Computed values

compound; symmetry; system; method; N(E) within ~0.4 eV of E_F [states/eV per atom]
rhombohedral C1 Sc3; R-3m, no. 166; neutral scandium vacancy defect (v_{Sc}) (3-fold site), calculated in a cell of 36 atoms; HISS; 0.631
tetragonal Cu6 Ni1 Rh1; P4/mmm, no. 123; neutral interstitial hydrogen atom (H_{i}), calculated in a cell of 32 atoms; hybrid DFT (HSE06); 0.366
hexagonal Ba1 Ga4 Mg6; P-6m2, no. 187; neutral gallium vacancy defect (v_{Ga}) (9-fold site), calculated in a cell of 33 atoms; DFT (r2SCAN); 0.336
BaGa4Al3; P4/mmm; Hg substituting for Al (8-fold site), 1 in 12; DFT-PBEsol; 0.298